Computed values

Cd2Mn2SeTe3 (P3m1) by DFT-PBEsol (remark: not the ground state) → largest spin moment on one atom 4.399 μB
Cu2NiZrO4 (P2/m) by revPBE0 → largest spin moment on one atom 1.749 μB
Cu₂CrInO₄ (C2/m, no. 12) by mBEEF (remark: not the ground state) → largest spin moment on one atom 2.948 μB
Cu₂SnGeO₆ (Pmm2, no. 25) by LDA+U (remark: not the ground state) → largest spin moment on one atom 0.661 μB
CaMnF₆ (R3̄, no. 148) by DFT (LDA) → largest spin moment on one atom 2.787 μB
V₂PtS₂Se₄ (P3m1, no. 156) by HISS → largest spin moment on one atom 1.877 μB
cesium hexafluoroosmate(V) (CsOsF₆) (R3̄, no. 148), ε_[11̄00] = +3%, uniaxial by vdW-DF-cx → largest spin moment on one atom 2.166 μB
Sr₂CrO₂Cl₂ (I4/mmm, no. 139), lattice fixed to that of Sr₂CoO₂Cl₂ by PBEsol+SOC → largest spin moment on one atom 3.442 μB, largest orbital moment on one atom, in size 0.039 μB
Cd₂MnI₅Cl (Cm, no. 8), ε_[100] = -3%, uniaxial by DFT-r2SCAN → largest spin moment on one atom 4.509 μB
CuSnF₆ (P1̄, no. 2) by SCAN+rVV10 → largest spin moment on one atom 0.833 μB
NbV₂S₆ (R3̄, no. 148) by HSEsol → largest spin moment on one atom 1.437 μB
SmBi₂O₄Br (P4/mmm, no. 123) by HISS → largest spin moment on one atom 4.955 μB
NaRuF₆ (R3̄, no. 148) by MS2 → largest spin moment on one atom 2.139 μB
sodium manganese trichloride (NaMnCl₃) (R3̄, no. 148), +1.5% isotropic strain within the (112̄0) plane by DFT-r2SCAN → largest spin moment on one atom 4.574 μB, energy relative to the unstrained cell 1.514 meV/atom, mean in-plane stress, positive in tension 0.688 GPa
MnScAlS2Se2 (P1) by BEEF-vdW → largest spin moment on one atom 4.279 μB
VGeO4 (I-4) by DFT-HSE06 → largest spin moment on one atom 0.798 μB